- Na4BeH6 (space group Cc, monoclinic): r2SCAN hydrogen 1s occupation number per atom 1.3, H 1s-band center vs. VBM (occupied states) -1.26 eV